{"compound": "Hf1 N6 Nb1 Ta2 Ti2", "space_group": "Pmm2, orthorhombic", "method": "PET-OMAD-S (machine-learned potential)", "remark": "doubtful: the cell and its end members may not have kept one structure", "E_mix (ref. HfTi2Nb3N6 and HfTi2Ta3N6, both Pmm2) [meV atom⁻¹]": -2.657}